We ran RPBE-D3//r²SCAN+rVV10 on H adatom on amorphous Ta2O5 with 4.7 OH/nm² (adsorbate loading of 0.79 per nm²) (remark: not checked against measurements; one small patch, and a learned potential made the glass; the surface is metastable, as it has a lower form) and found that its adsorption energy (negative if bound) is -1.54 eV and its adsorption energy (against half a free H2 molecule) is 0.75 eV.

When the Sr_{Ga} defect in GaInZnO4 (R3m) is calculated with DD-RSH-CAM (remark: a lower state may be missing; this method missed its lab check on levels), the zero phonon line (electron capture at charge 0) is 2.41 eV, the relaxation energy (electron capture at charge 0) is 1.25 eV, the mean phonon energy (electron capture at charge 0) is 43 meV, the lower bound on the Huang Rhys factor (electron capture at charge 0) is 28.7, the classical barrier to nonradiative capture (electron capture at charge 0) is 0.27 eV and the emission peak if radiative (electron capture at charge 0) is 1.17 eV.

When GaN (wurtzite), Ca content 4.17% and Ta content 2.08% of cation sites (0 GPa, Ga45Ca2TaN48 quasirandom supercell, single configuration) is calculated with r²SCAN+rVV10, the mean Bader charge of Ga is 1.66 e, the mean Bader charge of Ca is 1.44 e, the mean Bader charge of Ta is 2.52 e and the mean Bader charge of N is -1.67 e.

When Ge-doped polar orthorhombic Hf0.5Zr0.5O2 (Pca2₁) with Ge on 6.25% of cation sites ((111) film with εxx = εyy = -1% in the film plane, one Hf15Zr15Ge2O64 SQS supercell, homogeneous reversal via space group Pbcm, O atoms traversing the cation planes) is calculated with DFT (r2SCAN) (remark: the same calculation in r2SCAN+rVV10 missed its lab check; real films switch at far lower fields), the intrinsic coercive field from the path's steepest slope (forward) is 18.7 MV/cm and the intrinsic coercive field from the path's steepest slope (backward) is 19.2 MV/cm.

When CsCl-type NiAl(110) with 6.5 N atoms per nm², deposited at random and annealed (mean of 2 samples, 93 Å² surface cell) is calculated with PBEsol + Boltzmann transport (remark: the same calculation in r2SCAN missed its lab check on pure metals; some of the deposited atoms didn't stay), the diffuseness 1 - p of electron scattering (share of drift momentum lost, 0 if specular) is 0.881, the added resistivity times thickness per surface of a thick film (averaged over current directions) is 12.13 μΩ cm nm, the added resistivity times thickness per surface of a thick film (current along [001]) is 9.23 μΩ cm nm and the added resistivity times thickness per surface of a thick film (current along [1-10]) is 15.04 μΩ cm nm.

We ran r²SCAN-D4//ωB97X-D3(BJ) on the gas-phase reaction e + PtBr2(CO)2 → PtBr(CO)2 + Br⁺ + 2e (remark: not checked against measurements) and found that its thermochemical threshold energy at 0 K is 14.70 eV.

When gaseous RuO3F2 (name: difluorotrioxoruthenium) is calculated with ωB97M-V//ωB97X-D3(BJ) (remark: spin-contaminated), the change in the cation's energy on relaxing from the neutral's geometry (the cation is rearranged) is -3.16 eV and the change in the anion's energy on relaxing from the neutral's geometry is -0.29 eV.

We ran r²SCAN + defect scattering theory on the Al_{Si} defect in TiSi (Pnma) (remark: not checked against measurements; only the initial slope, as a whole at.% may add far less) and found that its residual resistivity in the dilute limit (averaged over directions) is 5.38 μΩ cm per at.%, its residual resistivity in the dilute limit (along a) is 5.69 μΩ cm per at.%, its residual resistivity in the dilute limit (along b) is 5.41 μΩ cm per at.% and its residual resistivity in the dilute limit (along c) is 5.05 μΩ cm per at.%.

When the reaction Al-N + NH3 → Al-NH2 + H-N of one molecule with one Al-N bond in AlN glass (3-bond average, typical sites) is calculated with r²SCAN+rVV10 (remark: this method missed its lab check on reaction energies; a learned potential made the glass; the search is unsure in glasses with a metal; many such bonds gave no path; at some sites the attacked bond doesn't fully break; at some sites it includes a lasting rearrangement of the glass), the reaction energy (from the free gas and the empty glass, negative if favourable) is 2.24 eV.

We ran RPBE ΔSCF on r²SCAN+rVV10 geometries on an O atom (bonded to 3 Cu of the surface) of the adsorbed product of the step RuO4 → RuO3* + O* on bare Cu(111) slab (coverage = 1.14/nm2) (remark: its lab check passed, but had no case like this; the product may have lower forms) and found that its core-level O 1s binding energy (from the Fermi level, calibrated to one measured line) is 528.82 eV.

When Ru migration by the vacancy mechanism in Ti2CN (I41/amd) (an ordered alloy, on Ti's site, paired with a vacancy of Ti) is calculated with RPBE on r²SCAN geometries (remark: the same calculation in r2SCAN missed its lab check; diffusion in real samples may be far faster), the activation energy of diffusion with equilibrium vacancies (against bulk Ti) is 8.74 eV.

We ran transition-state theory on r²SCAN+rVV10 (no better than guessing on published processes) on the initial uptake of tricarbonyl(trimethylenemethane)ruthenium after the inhibitor pentanenitrile (100 Pa; a layer with a one-molecule gap in each cell wherever it stays) on clean Ru(0001) vs. amorphous SiO2 with 4.1 OH/nm² (under 10 Pa of precursor) (remark: this method missed its lab check on sticking probabilities; first steps on ideal surfaces, not a film's selectivity; one patch of a glass that a learned potential made; the reference surface relaxed to a lower form; the slab has a lower form; this approach missed its lab check on selectivity; uptake on Ru(0001) may be too high) and found that its log10 of the uptake rate on Ru(0001) over that on SiO2 (150 °C) is 7.6.

When Si→Ru substitution (Si in place of Ru) at the Σ3 (112)[1-10] symmetric tilt GB in CsCl-structure RuAl (solute coverage of one atom per 0.87 nm²) is calculated with DFT (PBEsol) (remark: not checked against measurements), the Rice-Wang change in the work of separation per solute atom (negative if embrittling) (solute at its most stable site on either fracture surface) is -2.29 eV.

When the reaction Ru(PF3)5(g) + 15 H2O(g) → Ru(s) + 15/2 O2(g) + 5 PH3(g) + 15 HF(g) is calculated with optB88-vdW//rev-vdW-DF2 (remark: this method missed its lab check, putting depositions too far uphill), the electronic reaction energy is 45.79 eV, the reaction free energy with each gas at 1 bar (200 °C) is 35.80 eV, the reaction free energy with each gas at 1 bar (300 °C) is 34.11 eV and the reaction free energy with each gas at 1 bar (400 °C) is 32.42 eV.

When CF2 adsorbed on Ir(111), with a quarter layer of O in fcc hollows (2×2) (coverage 0.98 per nm², intact) is calculated with r²SCAN+rVV10 (remark: not checked against measurements; at best metastable, as a reacted form is lower in r2SCAN+rVV10), the adsorption energy (negative if bound) is -3.03 eV.

We ran HSE06 on r²SCAN geometries on a Zn atom (bonded to 4 O; 2.82 Å from the defect) at interstitial H (charge -1; as a hydroxyl; nearest metals Zn at 2.4 Å, Zn at 2.4 Å, Zn at 2.6 Å, Zn at 2.8 Å and Zn at 2.9 Å) in amorphous ternary oxide containing indium and zinc in a mole ratio of 1 to 5 (remark: such values missed their lab check; a learned potential made the glass; it may ionize in a larger cell; metals trap two of the electrons, and in HSE06 such forms are almost never as stable as charge +1; includes a lasting rearrangement of the glass) and found that its quadrupole coupling C_Q of ⁶⁷Zn is 10.5 MHz.

When the aqueous cleavage of the Hf-O bond of Hf(OH)3-OTi(OH)3 (a cluster model of doped or mixed HfO2) by HF2⁻ (3 additional explicit H₂O, etchant at 1 mol L⁻¹, path starting with binding of the new group at the metal center) is calculated with PBE0-D3(BJ)/SMD//B3LYP-D4 (remark: this method missed its lab check; includes the metal's uptake of water; the metal may hold too few waters; forms with a further bridge, which can be much lower, were left out), the Gibbs energy of the reactant complex relative to the separated reactants (25 °C) is -21.4 kJ/mol, the Gibbs energy of the first intermediate relative to the separated reactants (with the bond whole and a new group other than water on the metal, 25 °C) is -77.2 kJ/mol, the Gibbs energy of the second transition state relative to the separated reactants (Hf-F forms, 25 °C) is -43.2 kJ/mol, the Gibbs energy of the second intermediate relative to the separated reactants (with the bond whole and a new group other than water on the metal, 25 °C) is -107.6 kJ/mol, the Gibbs energy of the third transition state relative to the separated reactants (3 H transfers, 25 °C) is -51.3 kJ/mol and the Gibbs energy of the third intermediate relative to the separated reactants (with the bond whole and a new group other than water on the metal, 25 °C) is -85.5 kJ/mol.

When adsorbed CH on Al/Rh-terminated RhAl(110) is calculated with optB88-vdW//rev-vdW-DF2 (remark: the same calculation in rev-vdW-DF2 missed its lab check), the formation energy (against CH4(g) and H2(g)) is 1.74 eV.

When the reaction OH* + EtSH → SEt* + H2O (surface group's replacement) on SiO2(101) surface (α-cristobalite) bearing 4.9 OH/nm² as single silanols (slab model with a 1.63 nm² lateral cell) is calculated with r²SCAN+rVV10, the zero-point correction to the activation barrier (from the adsorbed state) is -0.06 eV, the zero-point correction to the transition-state energy (relative to the separated reactants) is -0.01 eV, the zero-point correction to the adsorption energy before reaction is 0.05 eV and the zero-point correction to the reaction energy (from the separated reactants to the separated products) is 0.01 eV.

When SnO2 (P42/mnm) with Sb on 4.17% of the Sn sites (1.1×10²¹ cm⁻³) (periodic array of neutral dopants, at the undoped r2SCAN lattice, no spin-orbit coupling) is calculated with LAK on r²SCAN geometries (remark: not checked against measurements; the Fermi level is uncertain), the Fermi level above the conduction band edge is 1.241 eV.

When the gas-phase reaction SnMe3(OiPr) → SnHMe3 + Me2CO is calculated with transition-state theory on PBE0-D3(BJ) (remark: not checked against measurements), the log10 of the high-pressure rate constant in s⁻¹ (200 °C) is -8.2, the log10 of the high-pressure rate constant in s⁻¹ (300 °C) is -4.5 and the log10 of the high-pressure rate constant in s⁻¹ (400 °C) is -1.8.

We ran ωB97M-V//ωB97X-D3(BJ) on the addition reaction MoO2Br2 + NH3 → Mo(NH2O)(OH)Br2 in the gas phase (remark: not checked against measurements; part of the path wasn't followed, so the barrier may be higher) and found that its transition-state enthalpy at 298 K (relative to the separated reactants, triplet path, step 1 of 2) is 265.2 kJ/mol.

We ran RPBE ΔSCF on r²SCAN+rVV10 geometries on a C atom (bonded to 3 H and C) of intact adsorbed EtCOOH on bare Mo(110) slab (coverage = 0.89/nm2) (remark: its lab check passed, but had no case like this) and found that its core-level C 1s binding energy (from the Fermi level, calibrated to one measured line) is 284.77 eV.

When the reaction Rh(Cp)* + O* → Rh(cyclo[CCHCHCHCH])* + OH* on Rh(211) is calculated with harmonic transition-state theory on rev-vdW-DF2 (remark: this method missed its lab check on barriers), the log10 of the forward rate constant in s⁻¹ (200 °C, per site at unit coverages) is 1.0, the log10 of the forward rate constant in s⁻¹ (300 °C, per site at unit coverages) is 3.1, the log10 of the forward rate constant in s⁻¹ (400 °C, per site at unit coverages) is 4.6 and the log10 of the backward rate constant in s⁻¹ (300 °C, per site at unit coverages) is 3.2.

When the As_{In} defect in hexagonal InN (charge state +2, free-carrier scattering neglected, defect concentration 1 × 10²⁰ cm⁻³) is calculated with r²SCAN + T-matrix and Boltzmann transport (remark: this method missed its lab check on dopants that give free carriers; the defect's scattering is probably a little low), the mean phonon-defect scattering rate (0.5 THz) is 0.011 ns⁻¹, the mean phonon-defect scattering rate (1 THz) is 0.19 ns⁻¹, the mean phonon-defect scattering rate (1.5 THz) is 1.1 ns⁻¹, the mean phonon-defect scattering rate (2 THz) is 4.4 ns⁻¹, the mean phonon-defect scattering rate (3 THz) is 41 ns⁻¹ and the mean phonon-defect scattering rate (4 THz) is 66 ns⁻¹.

We ran B2GP-PLYP-D3(BJ)//ωB97X-D3(BJ) on the gas-phase DEA reaction VO2 + e⁻ → VO + O⁻ (remark: not checked against measurements) and found that its thermochemical threshold energy at 0 K is 4.38 eV.

When an O vacancy near the interface of nitrided SiO2 on the polar faces of 4H-SiC (3.4 Å into the amorphous SiO2 from interface 2, the C face, (000-1), of 4H-SiC against nitrided SiO2, at a site bonded to 2 Si) is calculated with TASK (remark: one site in one model; shallow levels aren't counted), the stable charge across the gap of 4H-SiC is 0.00 e.

When an O atom (bonded to 3 Ga; 3.83 Å from the defect) at an O vacancy holding one H (charge +1; as H on metal; the missing O was bonded to 3 Ga; nearest metals Ga at 1.7 Å, Ga at 2.0 Å, Ga at 2.0 Å, Ga at 2.9 Å and Ga at 3.1 Å) in Ga2O3 in the amorphous phase is calculated with LAK on r²SCAN geometries (remark: such values missed their lab check; a learned potential made the glass), the quadrupole coupling C_Q of ¹⁷O is 4.41 MHz.

We ran LAK on r²SCAN geometries on the 84 O atoms in a-InGaZnO (In:Ga:Zn = 1:3:6) (quenched structure 3, no defects) (remark: such values missed their lab check; a learned potential made the glass) and found that its mean size of the quadrupole coupling C_Q of ¹⁷O (over all) is 3.54 MHz, its mean size of the quadrupole coupling C_Q of ¹⁷O (over the 42 bonded to 3 metals) is 4.50 MHz and its mean size of the quadrupole coupling C_Q of ¹⁷O (over the 42 bonded to 4 metals) is 2.58 MHz.

When a Zn atom (neighbours O at 2.01, 2.03, 2.12 and 2.25 Å; H at 1.71 Å; nearest metal Zn at 2.88 Å; 1.71 Å from the defect) at an O vacancy holding two H (charge 0; as two H on metals; the missing O was bonded to 2 In and 2 Zn; nearest metals In at 2.1 Å, Zn at 2.2 Å, Zn at 2.3 Å, In at 2.3 Å and Zn at 3.3 Å) in amorphous In-Zn oxide (In:Zn = 2:1) is calculated with LAK on r²SCAN geometries (remark: such values missed their lab check; a learned potential made the glass), the quadrupole coupling C_Q of ⁶⁷Zn is -20.9 MHz and the field-gradient asymmetry η is 0.26.

When the reaction Cu(dmap)2* → Cu(dmap)* + dmap* on Al-terminated θ-CuAl2(001) precovered with 3.8 CH3 per nm² (1.83 nm² cell, dmap: 1-dimethylamino-2-propoxide) is calculated with harmonic transition-state theory on optB88-vdW//rev-vdW-DF2 (remark: the same calculation in rev-vdW-DF2 missed its lab check on clean surfaces' barriers; the saddle has no imaginary mode on a rigid slab; the surface itself rearranges; the layer rearranges into a higher form than its reference, and a lower one may exist; the search may have missed a lower arrangement of the layer; may be too fast, as any rise to the separated fragments isn't counted), the log10 of the reaction probability per collision from the gas (300 °C, if the layer doesn't block it) is 0.0.

We ran r²SCAN+rVV10 on regular Si–O bond near the interface between amorphous InGaZnO4 and amorphous SiO2 on top of it (0.4 Å into the amorphous InGaZnO4 from interface 1, total charge 0, reaction: among the atoms of Si-O + a free H atom, a step that breaks In-O, In-O and Zn-O and forms In-O, Zn-O, Zn-O and O-H) (remark: one path at one site in one model; a more direct path may be much lower; not checked against measurements) and found that its energy of the transition state relative to the neutral site alone and a free H atom is 0.46 eV.